Formula, System, Functional, Remark, Result
parallel-plate capacitor of wurtzite-type Al0.67Sc0.33N(0001) with both Mo(110) plates grounded, "8 cation planes thick, ordered alloy with zigzag chains of the rarer cation, bcc Mo strained to fit the film, abrupt single-domain model, with Al in place of the metal of the electrode's first plane at its top interface, polarized toward the top interface, planes counted from the interface that the polarization points away from", r2SCAN+rVV10, not checked against measurements; an electrode reconstructed, density of states at the Fermi level in cation plane 1 0.040 per eV per cation; density of states at the Fermi level in cation plane 2 0.0043 per eV per cation; density of states at the Fermi level in cation plane 3 0.00055 per eV per cation; density of states at the Fermi level in cation plane 4 7.9e-05 per eV per cation; density of states at the Fermi level in cation plane 5 0.00014 per eV per cation; density of states at the Fermi level in cation plane 6 0.00068 per eV per cation
Ni interstitial in a-InGaZnO4, "charge q = +2, average of all cells", r2SCAN, a learned potential made the glass, Bader charge of Ni (at the transition state of migration) 1.19 e; net spin moment (at the transition state of migration) 2 μB; distance from Ni to its nearest atom (at the transition state of migration) 1.87 Å; strain energy of the glass (at the transition state of migration) 3.29 eV